Computed values

gaseous Cu(NH2)⁻, doublet, anion of: amidocopper by ωB97X-D3(BJ) -> Cu-N distance 1.903 Å
intermediate of the gas-phase ligand exchange Cu(iPr-amd) + BH3 → CuH + BH2N(C(CH3)(NCH(CH3)2))(CH(CH3)2), singlet, with both the old and the new bonds; iPr-amd: N,N'-diisopropylacetamidinate by ωB97X-D3(BJ) -> Cu-N distance (bond that the reaction breaks) 1.94 Å, Cu-N Mayer bond order (bond that the reaction breaks) 0.53, B-H distance (bond that the reaction breaks) 1.28 Å, B-H Mayer bond order (bond that the reaction breaks) 0.71, Cu-H distance (bond that the reaction forms) 1.80 Å, Cu-H Mayer bond order (bond that the reaction forms) 0.28